Simulation summary

[TPSS] tetragonal In2AsN (P4/mmm) (remark: doubtful: it includes the strain energy of another functional's geometry): energy of mixing from InN and InAs in the Fm-3m structure = 430.5 meV/atom